Computed values

r2SCAN+rVV10 run on CuPt2Se4 (P2/m) finished: K_0 = 91 GPa
r2SCAN+D4 run on Nb3S2 (I4/mmm) finished: K_0 = 76 GPa
r2SCAN meta-GGA run on HfTaN (P3m1) finished: K_0 = 245 GPa
r2SCAN+rVV10 run on Mn2NbS6 (C2/m) finished: K_0 = 39 GPa
r2SCAN meta-GGA run on LaCuSb2 (P4/nmm) finished: K_0 = 70 GPa
r2SCAN+U run on Zn2Fe(PO4)2 (P-3) finished: K_0 = 120 GPa
r2SCAN meta-GGA run on Ba2V2O7 (P-1) finished: K_0 = 47 GPa
r2SCAN meta-GGA run on NaLa16Cu15Sb32 (I-42m) finished: K_0 = 69 GPa
r2SCAN meta-GGA run on Ag3BiTe3 (R-3) finished: K_0 = 34 GPa
r2SCAN meta-GGA run on CeHgV2O8 (I-4m2) finished: K_0 = 131 GPa
r2SCAN meta-GGA run on Ba3W2O9 (R-3m) finished: K_0 = 109 GPa
r2SCAN+rVV10 run on ordered Ga0.25Al0.75Sb (I-42m) finished: K_0 = 57 GPa
r2SCAN+rVV10 run on ordered InSb0.75P0.25 (I-42m) finished: K_0 = 51 GPa
r2SCAN meta-GGA run on La2NiSi (Amm2) finished: K_0 = 62 GPa
r2SCAN+rVV10 run on Hf6NiGa2 (P-62m) finished: K_0 = 131 GPa
r2SCAN meta-GGA run on Ba2Ga3Sn (Fmmm) finished: K_0 = 42 GPa
r2SCAN meta-GGA run on ZrTaOs (P4/nmm) finished: K_0 = 195 GPa
r2SCAN+rVV10 run on TiCu6Zn (Pmm2) finished: K_0 = 157 GPa
r2SCAN meta-GGA run on FeCo5 (Cmmm) finished: K_0 = 203 GPa
r2SCAN meta-GGA run on YNi2Si2 (I4/mmm) finished: K_0 = 146 GPa
r2SCAN meta-GGA run on ordered Mg0.5Cd0.25Zn0.25Se (I-42m) finished: K_0 = 53 GPa
r2SCAN meta-GGA run on Zr4Co4Ge7 (I4/mmm) finished: K_0 = 152 GPa
r2SCAN meta-GGA run on BaSrCeBiO6 (P-1) finished: K_0 = 117 GPa
r2SCAN meta-GGA run on ordered InSb0.5P0.5 (I-42d) finished: K_0 = 54 GPa